Computed values

free sheet of graphene, one impact of a neutral 50 eV Ar atom, incident along the normal, on a line that passes 0.76 Å from C at the top and 0.86 Å from C at the top, slab at 0 K | r2SCAN molecular dynamics (remark: not checked against measurements; one trajectory, not a mean) | number of unrestored bonds in the slab between the remaining atoms, after relaxing 4 | number of new bonds in the slab between the atoms that remain, after relaxing 3
(100) surface of silicon, initially bare with p(2×2) buckled dimers, after addition of 10.2 chlorine atoms per square nanometer, one impact of a neutral 50 eV Ar atom, incident along the normal, aimed at a point 0.1 Å from the middle of the widest gap between the top atoms, on a line that passes 0.29 Å from Cl 1.1 Å below the top and 0.60 Å from Si 3.0 Å below the top, slab at 0 K | r2SCAN molecular dynamics (remark: not checked against measurements; the slab is thin for this impact; not converged with the k-mesh; one trajectory, not a mean) | number of unrestored bonds in the slab between the remaining atoms, after relaxing 8 | number of new bonds in the slab between the atoms that remain, after relaxing 11
two-dimensional MoS2 monolayer, one impact of a neutral 25 eV Kr atom, incident along the normal, on a line that passes 1.44 Å from S at the top and 1.89 Å from S at the top, slab at 0 K | r2SCAN molecular dynamics (remark: not checked against measurements; one trajectory, not a mean) | residual broken-bond count in the slab 0.00
bare Ru(0001), one impact of a neutral 35 eV Ar atom, incident along the normal, aimed at a point 0.1 Å from the highest Ru atom, on a line that passes 0.10 Å from Ru at the top and 1.48 Å from Ru 2.0 Å below the top, slab at 0 K | r2SCAN molecular dynamics (remark: not checked against measurements; not converged with the k-mesh; one trajectory, not a mean) | number of unrestored bonds in the slab between the remaining atoms, after relaxing 7 | number of new bonds in the slab between the atoms that remain, after relaxing 3